Simulation summary

V_S + 2H defect close to the a-SiO₂/1L-MoS₂ interface, 1.5 Å into the monolayer MoS2 from interface 1
functional: r2SCAN+rVV10
remark: one site in one model; one charge is only metastable; includes a wider rearrangement of the stack; the same calculation in HSE06 missed its lab check
(-1/-2) charge transition level above the VBM of monolayer MoS₂: 2.34 eV

hexagonal lanthanum(III) oxide, Cr replacing La (CrLa), net spin 1 μB at charge +2 and 2 μB at charge +1
functional: DD-r2SCAN
remark: such barriers missed their lab check, and real ones can be far lower
classical electron trapping barrier from configuration-coordinate potential energy curves, defect charge +2 before capture: 2.13 eV
Marcus barrier for electron capture in charge state +2: 2.05 eV

ruthenium metal (space group P6₃/mmc, #194), ordered alloy with Ga on 1 of 16 Ru sites, neutral Ru15Ga cell of symmetry P-6m2, in tension along [0001], other stresses relaxed
functional: RPBE
true tensile stress at 15% strain: 27.9 GPa

aqueous oxidation of the Si(OH)F-Si back bond at an edge site of an H-capped Si10 cluster modelling silicon (100), by peracetic acid with HF, 3 further explicit waters, etchant at 1 mol/L, its parts already together, multistep oxidation
functional: PBE0-D3(BJ)/SMD//B3LYP-D4
remark: this method missed its lab check
ΔGRC relative to isolated reactants (T = 25 °C): 11.3 kJ/mol
ΔG(INT1, adduct) at 25 °C relative to separated reactants: 45.2 kJ/mol
free energy of intermediate 2 (an adduct) with respect to the isolated reactants at 25 °C: 38.5 kJ/mol
Gibbs energy of the third transition state relative to the separated reactants (Si-O forms, Si-Si breaks, O-O breaks and 4 H transfers, 25 °C): 51.5 kJ/mol
Gibbs free energy change from the separated reactants to the product complex at 25 °C: -496.2 kJ/mol